{"compound": "amorphous In-Ga-Zn oxide (In:Ga:Zn = 1:2:1)", "system": "Ga atom (bonded to 4 O; to 5 O without the defect; 3.85 Å from the defect) at an O vacancy (charge +2; the missing O was bonded to 1 In, 2 Ga and 1 Zn; nearest metals Ga at 2.4 Å, Zn at 2.5 Å, In at 2.5 Å, Ga at 2.8 Å and Ga at 3.6 Å)", "method": "LAK on r2SCAN geometries", "remark": "such values missed their lab check; a learned potential made the glass", "C_Q(⁷¹Ga) [MHz]": -15.4}
{"compound": "elemental silicon", "space_group": "Fd-3m", "system": "Ti_i at the 30° Shockley partial, Burgers vector 1/6⟨112⟩, line along ⟨110⟩, glide plane (111), core structure: glide set, with its core atoms paired along the line, one defect per 15.4 Å of line", "method": "HSE06 on r2SCAN geometries", "remark": "the same calculation in r2SCAN missed its lab check", "dislocation binding energy for a Fermi level 0.16 eV above the valence band maximum, positive if attractive [eV]": 0.22, "dislocation binding energy for a Fermi level 1.11 eV above the valence band maximum, positive if attractive [eV]": 0.19}
{"compound": "InGaZnO4 (R3m) with W on 11.1% of the Ga sites (1.4×10²¹ cm⁻³)", "system": "crystal with Ga and Zn in separate layers, periodic array of neutral dopants, at the undoped r2SCAN lattice, site symmetry m, no spin-orbit coupling", "method": "LAK on r2SCAN geometries", "remark": "not checked against measurements; another form is close in energy, and other methods may prefer it", "EF relative to the CB edge (undoped host, rigid bands, equal number of added electrons) [eV]": 1.309, "rigid-band density of states at the Fermi level of the undoped host at the same electron concentration [per eV per cm³]": 2.1e+21}
{"compound": "C_Ta defect at a depth of 3.3 Å in N-terminated ε-TaN(10-11)", "system": "off-site relaxation of C", "method": "rev-vdW-DF2", "perpendicular height of carbon measured from the outermost atoms of the clean surface [Å]": -2.54, "off-center displacement of C [Å]": 1.28, "closest carbon–nitrogen contact distance [Å]": 1.35, "net charge on carbon (Bader partitioning) [e]": -0.26, "maximum relaxation distance of any host atom [Å]": 0.34}
{"compound": "antiparallel-stacked HfS₂ bilayer (interlayer sliding, AbC AcB → AbC BaC)", "system": "stacking notation starts at the bottom, capitals mark anions", "method": "r2SCAN+rVV10", "remark": "not checked against measurements", "Frenkel-Kontorova shear soliton energy [eV/nm]": 0.684, "tensile domain wall energy γDW from the Frenkel-Kontorova model [eV/nm]": 1.066, "FK-model width of a tensile domain boundary [nm]": 7.75}
{"compound": "EtI adsorbed on amorphous SiO2 with 4.1 F per nm²", "system": "molecularly adsorbed at 0.69 per nm²", "method": "ωB97M-V//r2SCAN+rVV10", "remark": "not checked against measurements; one small patch, and a learned potential made the glass; the surface is metastable, as it has a lower form", "adsorption energy, negative when adsorption is favourable [eV]": -0.52}
{"compound": "gas-phase EI fragmentation SiCl₂Br + e⁻ → [SiCl₂]⁺ + Br + 2e⁻", "method": "ωB97M-V//ωB97X-D3(BJ)", "remark": "not checked against measurements", "minimum energy thermochemically required for the reaction at 0 K [eV]": 11.56}
{"compound": "O at an interstitial site in amorphous In-Ga-Zn oxide (In:Ga:Zn = 2:1:3 at. ratio)", "system": "at a site where it rests at charge 0 as a peroxide ion, with O bonded to In at 2.16 Å, In at 2.25 Å, In at 2.29 Å, and O bonded to Zn at 2.07 Å, Zn at 2.10 Å, Fermi level at the conduction band minimum, against ½O2", "method": "HSE06", "remark": "a learned potential made the glass; not checked against measurements, and a related check on crystals missed; one site in one model; includes a lasting rearrangement of the glass", "formation energy of the defect in the -2 charge state [eV]": -0.54}
{"compound": "bare monoclinic HfO2(-111)", "system": "C atom (in C4F5; bonded to 2 F and C) of reacted hexafluorobutadiene (split into C4F5 (on Hf and O) and F (on Hf)), coverage 0.76 per nm²", "method": "PBEsol ΔSCF on r2SCAN+rVV10 geometries", "remark": "not checked against measurements; other products may be lower; less sure, as electrons probably drifted into a level that the hole pulls down", "C 1s BE shift (reference: C attached to C and 2 F in C₄F₆ vapor) [eV]": -0.50}
{"compound": "fifth transition state in the aqueous cleavage of the Si-N bond of Si(NH2)(OH)2-NH2 (a cluster model of silicon nitride) by HF with H3O⁺", "system": "3 further explicit waters, etchant at 1 mol/L, its parts already together, associative path; at this point: Si-N breaks and H transfer", "method": "B3LYP-D4/C-PCM", "Si(central)–N(leaving) bond length [Å]": 2.934, "modulus of the imaginary frequency ωi [1/cm]": 147}
{"compound": "gas-phase dissociative electron attachment e⁻ + TiF4(NHMe2) → TiF3(NHMe2)⁻ + F", "method": "ωB97M-V//ωB97X-D3(BJ)", "remark": "not checked against measurements; a ground state's spin is unsure; spin-contaminated", "minimum energy thermochemically required for the reaction at 0 K [eV]": 5.23}
{"compound": "third intermediate in the aqueous cleavage of the Si-N bond of Si(NH2)3-NHSiF3 (a cluster model of silicon nitride) by H3PO4", "system": "3 further explicit waters, etchant at 1 mol/L, associative path; at this point: adduct", "method": "ωB97M-V/SMD//B3LYP-D4", "Wiberg bond index of the Si–N bond to the leaving group": 0.38, "charge of the central Si in Knizia's intrinsic atomic orbital scheme [e]": 1.73, "IAO charge q(N) of the leaving atom [e]": -0.99, "Wiberg bond index (WBI) for the new Si-O bond": 0.63}
{"compound": "reaction TiCl₄* + H* → TiCl₃* + HCl* on Al-terminated γ-TiAl(110)", "method": "r2SCAN+rVV10//rev-vdW-DF2", "remark": "this method puts whole depositions too far uphill; the energy of spin polarization is rev-vdW-DF2's; the slab's lower magnetic state isn't used", "reaction energy at infinite separation of the adsorbed species [eV]": 2.31}
{"compound": "gaseous Se(tBu)Cl⁻", "system": "doublet, anion of: (tert-butyl)chloroselenium", "method": "ωB97X-D3(BJ)", "q_Hirshfeld(Se) [e]": -0.17, "net charge on the tert-butyl ligand from Hirshfeld population analysis [e]": -0.26, "q_Hirshfeld(Cl) [e]": -0.57, "Hirshfeld atomic spin population of selenium": 0.68, "Hirshfeld spin population on the tert-butyl ligand": 0.06, "Hirshfeld atomic spin population of chlorine": 0.26}
{"compound": "amorphous In-Ga-Zn oxide (In:Ga:Zn = 1:1:4)", "system": "O atom (bonded to 1 In, 1 Ga and 2 Zn at 1.90 to 2.17 Å), defect-free, quenched sample 1", "method": "r2SCAN with semicore states", "remark": "such values missed their lab check; a learned potential made the glass", "¹⁷O QCC (C_Q) [MHz]": -2.16}
{"compound": "TiI₄ on the bare p(2×2)-reconstructed Ge(100) surface with buckled dimers", "system": "molecularly adsorbed at 0.78 per nm²", "method": "rev-vdW-DF2//r2SCAN+rVV10", "remark": "the same calculation in r2SCAN+rVV10 missed its lab check; the gap nearly closes, so it's sensitive to the cell and method", "adsorption energy, negative when adsorption is favourable [eV]": -1.75}
{"compound": "TiN", "space_group": "Fm-3m", "system": "free-standing 1.48 nm thick (100) film, 7 atomic layers", "method": "r2SCAN", "relaxed d_1,2 (top layer = 1) [Å]": 2.092, "relaxed d_2,3 (top layer = 1) [Å]": 2.121, "relaxed d_3,4 (top layer = 1) [Å]": 2.121}
{"compound": "clean Mo(110) surface", "system": "reaction Mo(NtBu)2(NMe2)2 → Mo(NtBu)(NMe2)2* + NtBu* (Mo(NtBu)2(NMe2)2 = bis(tert-butylimido)bis(dimethylamido)molybdenum) at a full inhibitor layer of ethanol (bound by EtOH → C2H5O* + ½ H2; 5.9 per nm²), less one molecule per cell,, 1.54 nm² supercell", "method": "rev-vdW-DF2//r2SCAN+rVV10", "remark": "not checked against measurements; a higher saddle may lie on the way; a lower path may exist; from a constrained structure, not a true saddle; the reference layer relaxed to a lower form", "TS energy relative to separated reactants [eV]": 3.80, "activation barrier from the adsorbed state [eV]": 4.45, "ΔE‡ shift of the TS level by the inhibitor (inhibited − uninhibited, best site on each) [eV]": 8.00}
{"compound": "Zn5 cluster on W(110)", "system": "adsorption only, no surface reaction", "method": "PBEsol", "remark": "the same calculation in r2SCAN+rVV10 missed its lab check", "energy of the heaped or upright form less the flat-lying form [eV]": 0.97}
{"compound": "magnesium-doped ZrO₂ in the polar Pca2_1 phase, Mg on 3.12% of cation sites with compensating V_O on 1.56% of O sites", "system": "film orientation (111), biaxial strain +1%, one Zr₃₁MgO₆₃ SQS, switching path: uniform, via tetragonal", "method": "HSE06 on r2SCAN+rVV10 geometries", "remark": "not checked against measurements", "energy barrier to polarisation reversal, ΔEb [meV per formula unit]": 26.4}
{"compound": "substitutional defect Nb_Mo in an unsupported 2H-MoS₂ sheet one monolayer thick", "method": "HSE06", "favored charge state with the Fermi energy at the gap centre [e]": -1, "q_max (stable charge states) [e]": 0.00, "most negative thermodynamically stable charge [e]": -1}
{"compound": "rock salt Al0.75Sc0.25N with Zn on 2.08% of the cation sites and Si on 2.08% of the cation sites", "system": "stress-free, one quasi-random Al34Sc12SiZnN48 cell", "method": "r2SCAN+rVV10", "effective coordination number of Si": 6.0, "d_mean(Si), bond length [Å]": 1.962, "effective coordination number of N": 5.8, "d_mean(N), bond length [Å]": 2.073}
{"compound": "wurtzite AlN with B on 8.33% of the cation sites", "system": "(0001) film at 0% biaxial strain, one quasi-random Al44B4N48 cell", "method": "LDA", "remark": "the same calculation in r2SCAN+rVV10 missed its lab check", "thickness coupling coefficient kt² [%]": 6.9}
{"compound": "substitution of F⁻ for H₂O in [GaF₂(H₂O)₄]⁺ to form [GaF₃(H₂O)₃] in aqueous solution", "method": "ωB97M-V/SMD//B3LYP-D4 with 12 explicit outer waters plus a DLPNO-CCSD(T) correction found without them", "remark": "the same calculation in ωB97M-V/SMD missed its lab check; the method's mean absolute error on like measurements is 2.3 log units", "decadic logarithm of the complexation constant at 25 °C": 5.1}